Simulation summary

Compound & Symmetry & Functional & Inverse range of the screening [Å⁻¹] \\
\hline
S2SmTl & R-3m, #166 & a fit to the RPA's screening (on r2SCAN's bands) & 1.22 \\
ordered Mg0.75Zn0.25O & I4/mmm, #139 & a fit to the RPA's screening (on r2SCAN's bands) & 1.47 \\
ClIPb & Pnma, #62 & a fit to the RPA's screening (on r2SCAN's bands) & 1.21 \\
Ir3Sb2Ta3Zn & Imm2, #44 & a fit to the RPA's screening (on r2SCAN's bands) & 1.41 \\
BiBr6In & R-3, #148 & a fit to the RPA's screening (on r2SCAN's bands) & 1.17 \\
rhombohedral In2S4Zn & R3m, #160 & a fit to the RPA's screening (on r2SCAN's bands) & 1.24 \\
CsH & Pm-3m & a fit to the RPA's screening (on r2SCAN's bands) & 1.16 \\
Ge3Li2N4O & Cm, #8 & a fit to the RPA's screening (on r2SCAN's bands) & 1.38 \\
AgInSiTe4 & I-4 & a fit to the RPA's screening (on r2SCAN's bands) & 1.17 \\
BaCd2P2 & P-3m1, #164 & a fit to the RPA's screening (on r2SCAN's bands) & 1.24 \\
CdGaInTe4 & I-4, #82 & a fit to the RPA's screening (on r2SCAN's bands) & 1.14 \\
Na3Ga5S6 & C2/m & a fit to the RPA's screening (on r2SCAN's bands) & 1.20 \\
KSmTe2 & R-3m, #166 & a fit to the RPA's screening (on r2SCAN's bands) & 1.14 \\
CdIn2Se4 & P-42m, #111 & a fit to the RPA's screening (on r2SCAN's bands) & 1.19 \\
AsCsZn & P6_3/mmc, #194 & a fit to the RPA's screening (on r2SCAN's bands) & 1.14 \\
BaHHgSb & P3m1, #156 & a fit to the RPA's screening (on r2SCAN's bands) & 1.17 \\